First-principles data

Zn4SbPN6 in Cm | HSE06 | theoretical density 5.893 g/cm^3 | mean NN distance 1.839 angstrom | a 5.620 angstrom | cell length b 9.669 angstrom | c-axis lattice parameter 5.168 angstrom | conventional unit-cell parameter β 90.38 deg
TaBe2 in P6/mmm | MS-B86bl | ΔE_f -0.18 eV atom⁻¹
Li2ClI in I-42d, -3% biaxial strain in the (001) plane | GW (G₀W₀@r2SCAN) | computed lowest direct bandgap 7.082 eV
Ru7Rh in Cmm2 | r2SCAN | volume 13.5 Å3/atom